HSEsol predicts that the (101) facet of BaMn2Bi2 in I4/mmm, #139 (film thickness 4.3 Å) (remark: not the ground state) has a theoretical Eg of 0.00 eV.

hybrid DFT (HSE06) predicts that the (110) facet of NbRhSb in F-43m, #216 (film thickness 6.5 Å) has a theoretical Eg of 0.00 eV.

hybrid DFT (HSE06) predicts that the (100) facet of TaMo3 in P4/nmm, #129 (film thickness 9.5 Å) has a theoretical Eg of 0.00 eV.

hybrid DFT (HSE06) gives the (11-20) facet of Pb3Se2Te in P-3m1, #164 (film thickness 6.6 Å) a theoretical Eg of 0.27 eV.

DFT (LDA) predicts that SrTl2O2 in R-3m, #166 has a theoretical Eg of 1.54 eV.

DFT-PBEsol predicts that the (110) facet of LiTlZnSe2 in C2/m, #12 (film thickness 11.6 Å) has a theoretical Eg of 1.53 eV.

HISS gives the (001) surface of Pt4In in Imma (20.8 Å film) a theoretical Eg of 0.00 eV.

hybrid DFT (HSE06) gives InTaOBr4 in C2, #5 a theoretical Eg of 1.50 eV.

hybrid DFT (HSE06) gives the (110) facet of FeCo5 in P4/mmm, #123 (film thickness 6.9 Å) a theoretical Eg of 0.00 eV.

DFT-PBEsol predicts that NiPt2Ag5 in Cmmm, #65 has a theoretical Eg of 0.00 eV.

hybrid DFT (HSE06) predicts that the (010) surface of Ge6SiC in Cm (5.6 Å film) has a theoretical Eg of 0.00 eV.

PBEsol+DMFT predicts that Fe2C in Pbcm, #57 has a theoretical Eg of 0.00 eV.

HSE03 gives a nanosheet of InSe2 in C2/m, #12 (2 monolayers) a theoretical Eg of 0.96 eV.

hybrid DFT (HSE06) predicts that Lu2S2Te in Immm, #71 has a theoretical Eg of 2.47 eV.

DFT (r2SCAN) gives a thin film exposing the (100) face of LaAu2ZnAl (approximately 8 Å thick) a theoretical Eg of 0.00 eV.

DFT (r2SCAN) predicts that Rb2PoCl6 in I4/m has a theoretical Eg of 3.66 eV.

hybrid DFT (HSE06) predicts that K2NiF4-type Sr2RuO4 has a theoretical Eg of 0.00 eV.

hybrid DFT (HSE06) predicts that LuScMnFe3C4 in C2 has a theoretical Eg of 0.00 eV.

DFT (r2SCAN) predicts that the (010) facet of BiAlTe3 in P21/m, #11 (film thickness 16.6 Å) has a theoretical Eg of 1.18 eV.

hybrid DFT (HSE06) predicts that the (110) facet of VNiGa in I4mm, #107 (film thickness 11.3 Å) has a theoretical Eg of 0.00 eV.

PBEsol+DMFT predicts that the (100) facet of LaRuGe in P4/nmm, #129 (film thickness 4.3 Å) has a theoretical Eg of 0.00 eV.

hybrid DFT (HSE06) predicts that a thin film exposing the (100) face of WRh2Cu (film thickness ca. 8 Å, Miller indices {110} in the underlying tetragonal lattice, Ag substitution at the outermost Cu positions) has a theoretical Eg of 0.00 eV.

vdW-DF-C09 gives the (0001) facet of Pt7Au2 in P-31m, #162 (film thickness 13.7 Å) a theoretical Eg of 0.00 eV.

hybrid DFT (HSE06) gives the (010) facet of PdZn5 in Amm2, #38 (film thickness 7.0 Å) a theoretical Eg of 0.00 eV.